Computed values

DFT (PBEsol) predicts that triclinic NbV2Ga3F18 (P-1) (remark: doubtful) has a hole mass (harmonic mean over directions) of 0.749 m_e.
LAK predicts that MgS2C2O6F6 (R-3) (remark: doubtful) has a hole mass (harmonic mean over directions) of 8.301 m_e.
r2SCAN+rVV10 gives a sheet of Mo2SeTe3 (P2/m) (1 layer) a hole mass (harmonic mean over directions) of 0.666 m_e.
OFR2 gives Sc4Te3Se3 (C2) a hole mass (harmonic mean over directions) of 0.279 m_e.
r2SCAN+rVV10 predicts that rhombohedral Mg2Zn3S4Te (R3m) has a hole mass (harmonic mean over directions) of 0.424 m_e.
rMS-RPBEl predicts that trigonal ZrHf2S6 (P-31m) has a hole mass (harmonic mean over directions) of 0.812 m_e.
DFT (r2SCAN) gives orthorhombic PbSbO2I (Cmcm) (remark: doubtful) a hole mass (harmonic mean over directions) of 0.902 m_e.
MGGAC gives a sheet of CaMgP2Se6 (R3) (2 layers) a hole mass (harmonic mean over directions) of 0.981 m_e.